Compound  Symmetry  Theory  Remark  GeSi5N8–GeSn5N8 mixing energy (Pm endmembers as reference) [meV/atom]
GeSn3Si2N8  #6  DFT (r2SCAN)  doubtful: it includes the strain energy of another functional's geometry  71.27